formula, system, method, remark, minimum Co–Si bond length [Å], largest bond length d(Co–Si) [Å], length of the Co-Se bond to the adsorbed species [Å]
uncovered (111) face of CoSi2 with a terminal silicon–cobalt–silicon trilayer, "surface Co atom (bonded to 7 Si, and to Se of the adsorbate; 0.5 Å below the adsorbate-free surface's top heavy atom) beside reacted H2Se (split into HSe (on Co and Si) and H (on Co)), adsorbed at an areal density of 0.91/nm²", r2SCAN+rVV10, other products may be lower, 2.29, 2.40, 2.45